[transition-state theory on r²SCAN+rVV10] bare W(110) slab, reaction Hf(NMe2)4 → C8H23HfN4* + H* (by C-H scission; Hf(NMe2)4 = tetrakis(dimethylamido)hafnium) at a full inhibitor layer of methoxytrimethylsilane (bound by SiMe3(OMe) → SiC4H11O* + ½ H2; 2.7 per nm²), less one molecule per cell,, at a gas pressure of 10 Pa, in a 1.48 nm² simulation cell (remark: not checked against measurements; assumes that the H is carried off; with estimated vibrations): log10 of the net rate per site in s⁻¹ at 150 °C, ignoring competing reactions = 0.9, log10 of the net rate per site in s⁻¹ at 250 °C, ignoring competing reactions = -0.6, log10 of the net rate per site in s⁻¹ at 350 °C, ignoring competing reactions = -1.5
[transition-state theory on ωB97M-V//r²SCAN+rVV10] methylated a-SiO2 (SiOCH model) with 2.8 Si-CH3 and 1.4 OH per nm², reaction O-H* + RuCp2 → O-Ru(C5H5)* + CpH (RuCp2 = bis(cyclopentadienyl)ruthenium), at a gas pressure of 10 Pa, in a 1.45 nm² simulation cell (remark: r2SCAN+rVV10 missed its lab check on sticking probabilities; a lower path may exist; one patch of a glass that a learned potential made; the slab may have a lower form): log10 of the net rate per site in s⁻¹ at 150 °C, ignoring competing reactions = -20.0, log10 of the net rate per site in s⁻¹ at 250 °C, ignoring competing reactions = -15.8, log10 of the net rate per site in s⁻¹ at 350 °C, ignoring competing reactions = -13.3, log10 of the net rate per site in s⁻¹ at 450 °C, ignoring competing reactions = -11.4
[transition-state theory on r²SCAN+rVV10] bare Ru(0001) slab, reaction HfCp(NMe2)3 → C11H22HfN3* + H* (by C-H scission; HfCp(NMe2)3 = (cyclopentadienyl)tris(dimethylamido)hafnium) at a full inhibitor layer of acetic acid (bound by AcOH → C2H3O2* + ½ H2; 7.6 per nm²), less one molecule per cell,, at a gas pressure of 10 Pa, in a 1.57 nm² simulation cell (remark: not checked against measurements; a product has no bond to the surface, and might desorb; assumes that the H is carried off; with estimated vibrations): log10 of the net rate per site in s⁻¹ at 150 °C, ignoring competing reactions = -14.0, log10 of the net rate per site in s⁻¹ at 250 °C, ignoring competing reactions = -12.7, log10 of the net rate per site in s⁻¹ at 350 °C, ignoring competing reactions = -11.7
[transition-state theory on ωB97M-V//r²SCAN+rVV10] amorphous Al2O3 surface bearing 7.2 OH groups per nm², reaction O-H* + HfCl4 → O-HfCl3* + HCl at a full inhibitor layer of bis(dimethylamino)dimethylsilane (bound by SiMe2(NMe2)2 + H* → SiC4H12N* + C2H7N; 1.8 per nm²), at a gas pressure of 10 Pa, in a 1.11 nm² simulation cell (remark: not checked against measurements; a lower path may exist; from a constrained structure, not a true saddle; one patch of a glass that a learned potential made; the separated products may be too high; the slab has a lower form; the top may be a constrained point on the way into the layer; with estimated vibrations): log10 of the net rate per site in s⁻¹ at 150 °C, ignoring competing reactions = -2.8, log10 of the net rate per site in s⁻¹ at 250 °C, ignoring competing reactions = 0.4, log10 of the net rate per site in s⁻¹ at 350 °C, ignoring competing reactions = 1.5
[transition-state theory on rev-vdW-DF2//r²SCAN+rVV10] a-Si3N4 with 4.3 NH2/nm² and 4.3 NH/nm², reaction [C5H7O2]* + HfCl4 → Cl* + [C5H7O2]HfCl3 at a full inhibitor layer of acetylacetone (enol) (bound by Hacac + NH2* → C5H7O2* + NH3; 3.4 per nm²), at a gas pressure of 10 Pa, in a 1.16 nm² simulation cell (remark: not checked against measurements; its edge-sharing tetrahedra may be unusually reactive; one patch of a glass that a learned potential made; the slab has a lower form; with estimated vibrations): log10 of the net rate per site in s⁻¹ at 150 °C, ignoring competing reactions = -24.8, log10 of the net rate per site in s⁻¹ at 250 °C, ignoring competing reactions = -19.7, log10 of the net rate per site in s⁻¹ at 350 °C, ignoring competing reactions = -16.8
[transition-state theory on rev-vdW-DF2//r²SCAN+rVV10] amorphous HfO2 with 6.7 OH per nm², reaction O-H* + AsH3 → O-AsH2* + H2, 1.19 nm² cell, gas at 10 Pa (remark: this method missed its lab check on sticking probabilities; a lower path may exist; one patch of a glass that a learned potential made; with estimated vibrations): log10 of the net rate per site in s⁻¹ at 150 °C, ignoring competing reactions = -20.4, log10 of the net rate per site in s⁻¹ at 250 °C, ignoring competing reactions = -16.3, log10 of the net rate per site in s⁻¹ at 350 °C, ignoring competing reactions = -13.5, log10 of the net rate per site in s⁻¹ at 450 °C, ignoring competing reactions = -11.4